DFT results

Within DFT-r2SCAN, ZrFeRhSi2 (I-4m2) is found to have an electrons per atom (filled shells, Si 3p) of 3.0 and a band centre from the Fermi level (filled shells, Si 3p) of -4.12 eV.

Within DFT-r2SCAN, LiFeAlH6 (P63) is found to have a distance to the next valence band of 0.00 eV.